Computed values

crystal; case; method; distance between chromium and the coordinating oxygen of the ligand [Å]; shortest bond length from Cr to oxo [Å]; longest bond length from Cr to oxo [Å]; chromium–hydroxide bond length [Å]
[CrO₂(H₃SiO₄)(OH)] dissolved in water; "tetrahedral, singlet, ligand bound by 1 O, protonated at O ×3; ligand, in any protonation state: silicate"; B3LYP-D4/C-PCM with no outer waters; 1.737; 1.562; 1.567; 1.739